Task: estimate the DFT-r2SCAN result for Pb4SnS5 (R-3m) (remark: doubtful: it includes the strain energy of another functional's geometry).
Answer: ΔHf -0.61 eV/atom

Q: What does DFT-PBEsol give for monoclinic Ca2PdPtIn (C2)?
A: The ΔHf is -0.79 eV/atom.

Task: estimate the SevenNet-l3i5 (machine-learned potential) result for triclinic Mg4ZnSTe2Se2 (P1).
Answer: ΔHf -1.00 eV/atom

Task: estimate the OFR2 result for cubic CuTeSe (P2_13) (remark: doubtful: it includes the strain energy of another functional's geometry).
Answer: ΔHf -0.07 eV/atom

Q: What does DFT-PBEsol give for Y2Se3 (R-3c)?
A: The ΔHf is -1.86 eV/atom.

Task: estimate the DFT-HSE06 result for hexagonal Hf4GePN2 (P-6m2) (remark: doubtful: it includes the strain energy of another functional's geometry).
Answer: ΔHf -1.31 eV/atom

Q: What does DFT-r2SCAN give for Ta4CoNi (Cmme)?
A: The ΔHf is -0.21 eV/atom.

Task: estimate the PET-OMAD-S (machine-learned potential) result for monoclinic Pt4Te3Se5 (Pm).
Answer: ΔHf -0.34 eV/atom

Task: estimate the r2SCAN+D3(BJ) result for orthorhombic K4Ag3AuC8 (Fmmm) (remark: doubtful: it includes the strain energy of another functional's geometry).
Answer: ΔHf 0.32 eV/atom

Q: What does optPBE-vdW give for BaPdSeS (P21/m)?
A: The ΔHf is -1.30 eV/atom.

Task: estimate the OFR2 result for BaPdP (I41md) (remark: doubtful: it includes the strain energy of another functional's geometry).
Answer: ΔHf -0.99 eV/atom

Q: What does DFT-HSE06 give for Mg4Zn3CdS8 (P1)?
A: The ΔHf is -1.21 eV/atom.